Computed values

- Zr2RhIr3Si4 (space group P-4m2): r2SCAN mean atoms-in-molecules (AIM) charge on Zr 1.79 e, mean atoms-in-molecules (AIM) charge on Rh -1.01 e, mean atoms-in-molecules (AIM) charge on Ir -2.64 e, mean atoms-in-molecules (AIM) charge on Si 1.34 e